DFT results

the aqueous equilibrium [MoO2(OH)2(H2O)] + C2H4O3 ⇌ [MoO2(C2H3O3)(OH)(H2O)] + H2O, ligand, in any protonation state: glycolate by ωB97M-V/C-PCM//B3LYP-D4 with no outer waters (remark: not checked against measurements, and ωB97M-V/SMD's mean absolute error on binding constants is 8.1 log units) → base-10 logarithm of the equilibrium constant at 25 °C 1.5
the aqueous equilibrium [Ge(OH)6]²⁻ + C2H2O4 ⇌ [Ge(C2O4)(OH)4]²⁻ + 2 H2O, ligand, in any protonation state: oxalate by r2SCAN-D4/SMD//B3LYP-D4 with 12 explicit outer waters (remark: not checked against measurements, and ωB97M-V/SMD's mean absolute error on binding constants is 1.8 log units) → base-10 logarithm of the equilibrium constant at 25 °C 14.1
formation of [TiF₂(OH)₂(H₂O)₂] and H₂O from [TiF(OH)₃(H₂O)₂] and HF in aqueous solution by PBE0-D3(BJ)/SMD//B3LYP-D4 with no outer waters (remark: not checked against measurements, and ωB97M-V/SMD's mean absolute error on binding constants is 8.1 log units) → base-10 logarithm of the equilibrium constant at 25 °C 10.2
aqueous equilibrium [HfCl(OH)(H2O)6]²⁺ + Cl⁻ + H⁺ ⇌ [HfCl2(H2O)5]²⁺ + 2 H2O by ωB97M-V/SMD//B3LYP-D4 with 12 explicit outer waters (remark: not checked against measurements, and ωB97M-V/SMD's mean absolute error on binding constants is 1.8 log units) → base-10 logarithm of the equilibrium constant at 25 °C -1.1, ΔrG⦵(25 °C) 6.4 kJ mol⁻¹
complexation equilibrium VO₂(H₂O)₄⁺ + C₄H₆O₆ = VO₂(C₄H₆O₆)(H₂O)₃⁺ + H₂O in aqueous medium, ligand, in any protonation state: L-tartrate by PBE0-D3(BJ)/SMD//B3LYP-D4 with 12 explicit outer waters (remark: not checked against measurements, and ωB97M-V/SMD's mean absolute error on binding constants is 1.8 log units) → base-10 logarithm of the equilibrium constant at 25 °C -1.8
formation of [MoO₂(C₃H₃O₄)₂(H₂O)] and H₂O from [MoO₂(C₃H₃O₄)(OH)(H₂O)] and C₃H₄O₄ in aqueous solution, ligand, in any protonation state: malonate by PBE0-D3(BJ)/SMD//B3LYP-D4 with 12 explicit outer waters (remark: not checked against measurements, and ωB97M-V/SMD's mean absolute error on binding constants is 1.8 log units; a species often fell apart among outer waters) → base-10 logarithm of the equilibrium constant at 25 °C -1.1
the aqueous equilibrium [TaO(OH)3(H2O)2] + C5H2F6O2 ⇌ [Ta(C5HF6O2)(OH)4] + 2 H2O, ligand, in any protonation state: hexafluoroacetylacetonate by ωB97M-V/C-PCM//B3LYP-D4 with no outer waters (remark: not checked against measurements, and ωB97M-V/SMD's mean absolute error on binding constants is 8.1 log units) → base-10 logarithm of the equilibrium constant at 25 °C 11.0
[GeF₄(OH)₂]²⁻ + HF ⇌ [GeF₅(OH)]²⁻ + H₂O in water by ωB97M-V/SMD//B3LYP-D4 with 12 explicit outer waters (remark: not checked against measurements, and ωB97M-V/SMD's mean absolute error on binding constants is 1.8 log units) → base-10 logarithm of the equilibrium constant at 25 °C 6.0, ΔrG⦵(25 °C) -34.0 kJ mol⁻¹